Simulation summary

ωB97M-V//r2SCAN+rVV10 gives the reaction Hf* + Cl* + C2H6(g) → Hf(C2H5)* + HCl(g) at a top Hf atom (originally bonded to 4 O and 3 Cl) on chlorinated (-111)-oriented slab of monoclinic HfO2 with 9.2 × 10¹⁴ chlorine atoms per cm² (1.31 nm² surface cell) (remark: not checked against measurements; includes the strain of a crowded layer; may include a rearrangement of the surface) a reaction energy for uptake of the ligand of 1.96 eV.
r2SCAN+rVV10 predicts that the reaction Al(NMe2)2* + F* + Ga(NMe2)3(g) → Al(NMe2)3* + GaF(NMe2)2(g) at a top Al atom (originally bonded to 3 F and 3 O) on α-Al2O3(0001) slab with a fluorinated surface holding 10.2 F per nm² (reconstructed surface, 1.37 nm² cell) (remark: not checked against measurements; a state may be metastable; the starting site has a lower form; the surface has many rebuilt forms, and lower ones may exist) has a reaction energy for uptake of the ligand of 0.65 eV.
ωB97M-V//r2SCAN+rVV10 predicts that the reaction Al* + F* + HCOOH(g) → Al(HCOO)* + HF(g) at a top Al atom (originally bonded to 5 F) on amorphous AlF3 (1.39 nm² surface cell) (remark: not checked against measurements; one site of one small amorphous model) has a reaction energy for uptake of the ligand of -0.43 eV.